{"compound": "an O vacancy with added 2 H near the interface of amorphous HfO2 on amorphous SiO2", "system": "1.2 Å into the amorphous HfO2 from interface 1", "method": "DFT (r2SCAN)", "remark": "one site in one model; the passivant doesn't stay bonded at the defect; the same calculation in HSE06 missed its lab check", "+4/+2 CTL referenced to the VBM of amorphous HfO2 [eV]": 2.01}